Calculated properties

DFT (PBEsol) run on Ta5NbN3 in Cm, +2% biaxial strain in the (001) plane finished: electronic density of states near the Fermi level (within about 0.2 eV) = 0.378 states/eV per atom
r2SCAN meta-GGA run on CuAlSe2 in Amm2 finished: electronic density of states near the Fermi level (within about 0.2 eV) = 0.181 states/eV per atom, mean Fermi velocity ⟨vF⟩ = 8.585 10⁵ m/s
DFT (PBEsol) run on Ni3CuIn2 in P-6m2, at 6 GPa finished: electronic density of states near the Fermi level (within about 0.2 eV) = 0.502 states/eV per atom
DFT (PBEsol) run on ScNbC2 in R-3m, -3% biaxial strain in the (11-20) plane, other dimensions held finished: electronic density of states near the Fermi level (within about 0.2 eV) = 0.154 states/eV per atom, mean Fermi velocity ⟨vF⟩ = 5.290 10⁵ m/s, ΔE vs. the undeformed cell = 41.17 meV per atom, average in-plane stress (tensile positive) = -20.25 GPa
DFT (PBE) run on TiNbVN3 in P3m1, +1.6% biaxial strain in the (11-20) plane finished: electronic density of states near the Fermi level (within about 0.2 eV) = 0.485 states/eV per atom, ΔE vs. the undeformed cell = 10.49 meV per atom, average in-plane stress (tensile positive) = 10.56 GPa
DFT (PBEsol) run on Ni3Sn4 in C2/m, +1.5% biaxial strain in the (001) plane, other dimensions held finished: electronic density of states near the Fermi level (within about 0.2 eV) = 0.478 states/eV per atom
PBE+D3(BJ) run on PtSeTe in P3m1 finished: electronic density of states near the Fermi level (within about 0.2 eV) = 0.339 states/eV per atom, Hill shear modulus = 42.53 GPa, Young's modulus (Voigt–Reuss–Hill average) = 107.4 GPa, C11 = 176.7 GPa, C12 = 59.89 GPa, C13 = 48.80 GPa
DFT (PBEsol) run on HfTiNb2N4 in Pmm2, +0.75% biaxial strain in the (001) plane finished: electronic density of states near the Fermi level (within about 0.2 eV) = 0.428 states/eV per atom, ΔE vs. the undeformed cell = 1.996 meV per atom, average in-plane stress (tensile positive) = 4.270 GPa
DFT-LDA run on Pb2Al in I4/mmm finished: electronic density of states near the Fermi level (within about 0.2 eV) = 0.596 states/eV per atom
r2SCAN meta-GGA run on BaPbRu2O6 in Imm2 finished: electronic density of states near the Fermi level (within about 0.2 eV) = 0.224 states/eV per atom, spin polarization near EF = -91.38 %, largest local magnetic moment (spin contribution) = 1.064 μ_B
LDA+U run on Sr2TiNbO6 in P4/mmm, +0.8% uniaxial strain along [110] finished: electronic density of states near the Fermi level (within about 0.2 eV) = 0.196 states/eV per atom
DFT (PBEsol) run on CoRhPt2Cu2 in Pmm2, on the lattice of CoRhNi2Cu2 finished: electronic density of states near the Fermi level (within about 0.2 eV) = 1.063 states/eV per atom, spin polarization near EF = -23.31 %, largest local magnetic moment (spin contribution) = 1.592 μ_B
optB86b-vdW run on HfTiTaN3 in P3m1 finished: electronic density of states near the Fermi level (within about 0.2 eV) = 0.395 states/eV per atom
WC run on NbAl in P4/mmm finished: electronic density of states near the Fermi level (within about 0.2 eV) = 0.554 states/eV per atom, mean Fermi velocity ⟨vF⟩ = 5.102 10⁵ m/s
r2SCAN meta-GGA run on TaMoN in R3m finished: electronic density of states near the Fermi level (within about 0.2 eV) = 0.592 states/eV per atom, mean Fermi velocity ⟨vF⟩ = 3.895 10⁵ m/s
r2SCAN meta-GGA run on MoSi2-type AlAu2 in I4/mmm finished: electronic density of states near the Fermi level (within about 0.2 eV) = 0.221 states/eV per atom, mean Fermi velocity ⟨vF⟩ = 12.34 10⁵ m/s
DFT (PBE) run on Fe2Ni in Fd-3m finished: electronic density of states near the Fermi level (within about 0.2 eV) = 0.832 states/eV per atom, largest local magnetic moment (spin contribution) = 2.127 μ_B
PBE+D3(BJ) run on As2P5I3 in Cm, at 8 GPa finished: electronic density of states near the Fermi level (within about 0.2 eV) = 0.334 states/eV per atom
DFT-LDA run on AgCo2Sn in Pmm2 finished: electronic density of states near the Fermi level (within about 0.2 eV) = 1.317 states/eV per atom, spin polarization near EF = -58.49 %, largest local magnetic moment (spin contribution) = 1.104 μ_B
SCAN run on AlAs (aluminum arsenide) in R-3m, on the lattice of AlSb finished: electronic density of states near the Fermi level (within about 0.2 eV) = 0.525 states/eV per atom, mean Fermi velocity ⟨vF⟩ = 11.37 10⁵ m/s
rev-vdW-DF2 run on TiMoSeTe3 in P3m1, -4.5% uniaxial strain along [11-20], other dimensions held (remark: doubtful) finished: electronic density of states near the Fermi level (within about 0.2 eV) = 0.359 states/eV per atom, ΔE vs. the undeformed cell = 12.54 meV per atom
DFT (PBE) run on NbAs in P63mc (remark: doubtful) finished: electronic density of states near the Fermi level (within about 0.2 eV) = 0.636 states/eV per atom
DFT (PBEsol) run on RbWN2F in P4/mmm finished: electronic density of states near the Fermi level (within about 0.2 eV) = 0.317 states/eV per atom
DFT (PBEsol) run on La3In in P63/mmc, -1.2% biaxial strain in the (10-10) plane finished: electronic density of states near the Fermi level (within about 0.2 eV) = 1.274 states/eV per atom, ΔE vs. the undeformed cell = 1.839 meV per atom, average in-plane stress (tensile positive) = -0.875 GPa
revPBE run on PdNi3 in C2/m, +2.4% uniaxial strain along [001], other dimensions held finished: electronic density of states near the Fermi level (within about 0.2 eV) = 1.717 states/eV per atom, spin polarization near EF = -80.80 %, largest local magnetic moment (spin contribution) = 0.753 μ_B
DFT-LDA run on Ta3SiC4 in P-43m finished: electronic density of states near the Fermi level (within about 0.2 eV) = 0.520 states/eV per atom
WC run on Ni2MnGa in Fm-3m finished: electronic density of states near the Fermi level (within about 0.2 eV) = 0.696 states/eV per atom, mean Fermi velocity ⟨vF⟩ = 4.161 10⁵ m/s, spin polarization near EF = -32.52 %, largest local magnetic moment (spin contribution) = 3.334 μ_B; vs experiment: ordered moment = 2.27 μB (for Mn, 230 K, Mn on Mn site)
r2SCAN meta-GGA run on ThCu2Sn2 in P4/nmm finished: electronic density of states near the Fermi level (within about 0.2 eV) = 0.253 states/eV per atom
DFT (PBE) run on TaVS5 in Pm, at 10 GPa finished: electronic density of states near the Fermi level (within about 0.2 eV) = 0.520 states/eV per atom
DFT (PBEsol) run on MnFe3 in P4/mmm finished: electronic density of states near the Fermi level (within about 0.2 eV) = 1.022 states/eV per atom, mean Fermi velocity ⟨vF⟩ = 2.474 10⁵ m/s, spin polarization near EF = 42.14 %, largest local magnetic moment (spin contribution) = 2.359 μ_B, structural energy difference relative to the Cmmm form = 9.01 meV per atom
DFT (PBE) run on double perovskite Ba2LaIrO6 in R-3, -2.4% biaxial strain in the (0001) plane finished: electronic density of states near the Fermi level (within about 0.2 eV) = 0.351 states/eV per atom, spin polarization near EF = -94.82 %, largest local magnetic moment (spin contribution) = 0.861 μ_B, ΔE vs. the undeformed cell = 7.804 meV per atom, average in-plane stress (tensile positive) = -2.848 GPa
r2SCAN meta-GGA run on ScNiZn2 in Fm-3m finished: electronic density of states near the Fermi level (within about 0.2 eV) = 0.423 states/eV per atom, mean Fermi velocity ⟨vF⟩ = 5.448 10⁵ m/s